First-principles data

Formula	Symmetry	Theory	Result
Ca5Ge2P	Pbam	r2SCAN	Ge 4s PDOS per atom integrated over occupied states 1.7; normalized first moment of the occupied Ge 4s projected density of states about EF -7.51 eV; Ge 4p PDOS per atom integrated over occupied states 4.2; normalized first moment of the occupied Ge 4p projected density of states about EF -1.13 eV; P 3p PDOS per atom integrated over occupied states 5.0; normalized first moment of the occupied P 3p projected density of states about EF -2.25 eV
Y2Zn3Si	Pmc21	r2SCAN	σ_abs/V for a small spherical nanoparticle in water at λ = 400–700 nm 18 μm²/μm³; σ_abs/V for a small spherical nanoparticle in water at λ = 700–1350 nm 5.4 μm²/μm³